Calculated properties

rVV10 run on Ga3 Ge3 S1 Sb3 Se2 (P31m, no. 157) finished: shear modulus (Hill average) = 18.36 GPa, Young's modulus (Hill average) = 46.36 GPa, highest zone-centre vibration of the computed cell = 266.0 cm⁻¹, energy of mixing from GeGaSbSe and GeGaSbS in the P3m1 structure = -1.299 meV/atom, Poisson's ratio (Hill average) = 0.263
rVV10 run on Br3 Cu2 I3 Te1 (P1, no. 1) finished: shear modulus (Hill average) = 7.58 GPa, Young's modulus (Hill average) = 20.07 GPa, highest zone-centre vibration of the computed cell = 192.4 cm⁻¹, energy of mixing from Cu2TeBr6 and Cu2TeI6 in the R-3 structure = 3.443 meV/atom, Poisson's ratio (Hill average) = 0.325